compound & symmetry & measured & theory & ΔE$_{f}$ [eV/atom] \\
\hline
NaLi$_{2}$PdPt$_{2}$ intermetallic & P4/mmm & - & r²SCAN & -0.37 \\
zavaritskite (bismuth oxyfluoride) & P4/nmm & - & HSE & -1.76 \\
aluminum hafnium fluoride AlHfF$_{7}$ & Cmme & - & r²SCAN & -3.95 \\
strontium zinc molybdenum nitride Sr$_{2}$ZnMoN$_{4}$ & I$\bar{4}$ & - & GGA-PBE & -0.61 \\
Sn$_{2}$OS & P4/nmm & - & r2SCAN+rVV10 & -0.91 \\
LaHgBi$_{2}$ intermetallic & P4/nmm & - & r²SCAN & -0.61 \\
CsGaCr2O8 & P-3m1 & - & r²SCAN & -1.97 \\
copper phosphide Cu$_{8}$P & Cmcm & - & r²SCAN & 0.02 \\
PaTc2Sb & Fm-3m & - & r²SCAN & -0.24 \\
SrCd$_{2}$SbAs & P2$_{1}$/m & - & r2SCAN+rVV10 & -0.70 \\
V3CrP4 & P-6m2 & - & r²SCAN & -0.74 \\
Y$_{2}$CS & R$\bar{3}$m & - & r²SCAN & -1.54 \\
sodium magnesium phosphide NaMgP & Pnma & - & r²SCAN & -0.76 \\
hollandite-type iridium oxide & - & IrO2 (P42/mnm): formation enthalpy -57.4 kcal/mol, or -0.83 eV/atom (298 K) & r²SCAN & -0.80 \\
La$_{4}$Ac$_{2}$B$_{2}$N$_{7}$ & C2/m & - & LDA & -1.51 \\
SrScSbTe & P4/mmm & - & r2SCAN+rVV10 & -1.33 \\
vanadium cobalt boride VCoB$_{3}$ & Cmcm & - & r²SCAN & -0.26 \\
Fr$_{2}$Ba$_{2}$AsP & P4mm & - & r2SCAN+rVV10 & -0.90 \\
RbAgCd3Te4 & Cm & - & r2SCAN+rVV10 & -0.56 \\
Ba$_{2}$NbO$_{3}$N & Imm2 & - & r²SCAN & -2.64 \\
YZn$_{5}$ intermetallic & P6/mmm & - & r²SCAN & -0.35 \\
lithium strontium hafnium fluoride Li$_{2}$SrHfF$_{8}$ & I$\bar{4}$ & - & r²SCAN & -3.85 \\
WPO$_{4}$N & Pmc2$_{1}$ & - & r²SCAN & -1.84 \\
NiSeI & Pmmn & - & r2SCAN+rVV10 & -0.27 \\